Simulation summary

[HSE06 at r2SCAN's lattice] quartz (O2Si) (P3221), pair made of F at an interstitial site and a B substitutional on Si, q = -1, point group C1: mean separation of the defect's boron atom from 3 neighbouring oxygen atoms = 1.361 Å, d(F–Si) at the defect = 1.632 Å